DFT results

Crystal & Symmetry & Functional & Result \\
\hline
BaAlAu2Ga & I-4m2 & PET-OMat-S (machine-learned potential) & shear modulus (Hill average) 16.03 GPa; Young's modulus (Hill average) 43.76 GPa; elastic constant C11 90.83 GPa; elastic constant C12 45.28 GPa; elastic constant C13 37.90 GPa; elastic constant C33 69.24 GPa \\
tetragonal LaSi$_2$NbO$_8$ & I$\bar{4}$, No. 82 & PET-OMat-S+D3(BJ) (machine-learned potential) & bulk modulus 195 GPa \\
WZrSi2 & Imm2 & HISS & volume 16.2 Å³ per atom \\
monoclinic AuBiO$_2$ & C2/m, No. 12 & r2SCAN+D4 & volume 17.9 Å³ per atom \\